DFT-r2SCAN gives WC-type ruthenium monoboride (P = 3 GPa) a volume change of -0.908 %.
PET-OMat-S (machine-learned potential) predicts that MgTaCo2 (Fm-3m) has a Voigt–Reuss–Hill shear modulus of 78.19 GPa, a Hill Young's modulus EH of 202.7 GPa, a c11 of 246.2 GPa, a c12 of 125.1 GPa, a c44 of 92.78 GPa and a νH of 0.296.
optB88-vdW gives Hg9Li (Pmmm) a mean density of states in a window of roughly ±0.2 eV centred on EF of 0.259 states/eV per atom.
PBEsol+D3(BJ) gives KTlHg2Sb2 (P-3m1) a calculated band-gap energy of 0.00 eV.
SCAN gives TlGaF6 (R-3) an electron effective mass m* of 0.55 mₑ.
revTPSS predicts that Ni3Sb (Pm-3m) has a calculated band-gap energy of 0.00 eV.
BEEF-vdW gives TaV3Ir2Co4 (Pmn2_1) (remark: doubtful: it includes the strain energy of another functional's geometry) a formation energy per atom of -0.24 eV per atom.
DFT-r2SCAN gives CsRbK2Sr4Bi4 (I4mm) ((001)-plane biaxial strain: -0.8%) an a of 8.051 Å, a lattice parameter c of 17.56 Å, a theoretical density of 4.328 g/cm^3, a nearest-neighbor distance averaged over all atoms of 3.475 Å, a minimum distance from K to its nearest neighbors of 3.649 Å and a maximum first-shell K–neighbour separation r_max of 3.649 Å.
HSE06+D3 gives C4H6N2Te2Si (Pmmn) (P = 1 GPa) a calculated direct band gap of 3.466 eV.
rev-vdW-DF2 gives SnS2 (tin disulfide) (P-6m2) (using the MoS2 cell parameters) a mean density of states in a window of roughly ±0.2 eV centred on EF of 0.578 states/eV per atom and a Fermi velocity averaged over the Fermi surface of 4.914 10⁵ m/s.
v2-sregTM gives CdI2-type zirconium ditelluride (+2% [11-20] uniaxial strain) a mean density of states in a window of roughly ±0.2 eV centred on EF of 0.256 states/eV per atom and a Fermi velocity averaged over the Fermi surface of 3.807 10⁵ m/s.
PBEsol+DMFT gives FeRh2Te4 (P-1) a maximum PM-phase persistent d-shell moment of 1.191 μ_B, a max. d-shell μ_inst of 1.950 μ_B and a quasiparticle mass enhancement 1/Z of 2.340.